DFT results

| formula | method | remark | E_ad, free-atom reference (negative for exothermic adsorption) [eV] |
|---|---|---|---|
| S adatom on Pt(100) | RPBE | not checked against measurements | -5.115 |